DFT results

Compound	Space group	Case	Functional	Remark	Result
potassium hexabromoselenate	#225	external pressure of 2 GPa	LDA	doubtful	reciprocal of the direction-averaged inverse hole effective mass 0.749 m0
CaLi4Se2I2	#123	-	PBE+D3	-	reciprocal of the direction-averaged inverse hole effective mass 0.602 m0; G_VRH 11.90 GPa; VRH Young's modulus 31.03 GPa; elastic tensor component C11 40.15 GPa; elastic tensor component C12 21.57 GPa
BiGaO3	R-3	-	revPBE	doubtful: it relaxed to a cell whose proportions differ from the given one's by over 8%	reciprocal of the direction-averaged inverse hole effective mass 1.291 m0
CdZn3Se4	Pmm2	-	PBE	-	reciprocal of the direction-averaged inverse hole effective mass 0.202 m0
ScAlO3	#12	-	PBE	doubtful	reciprocal of the direction-averaged inverse hole effective mass 2.203 m0
Ti3SrBa2O9	#65	uniaxial [100] strain of +2.4%	PBEsol	-	reciprocal of the direction-averaged inverse hole effective mass 1.167 m0; strain energy Es 5.966 meV per atom; uniaxial normal stress (compression negative) 6.643 GPa
Ti2LaKO6	#123	+3% equibiaxial strain in (100)	PBE	doubtful	reciprocal of the direction-averaged inverse hole effective mass 1.139 m0
Sn2SeH2	#12	-	rev-vdW-DF2	-	reciprocal of the direction-averaged inverse hole effective mass 0.282 m0; G_VRH 9.83 GPa; VRH Young's modulus 24.47 GPa; isotropic Poisson ratio (VRH) 0.245